Calculated properties

NbIrTiAl (F-43m) was studied in MN15-L (remark: not the ground state), where its magnetic moment equals 0.75 Bohr magnetons per atom.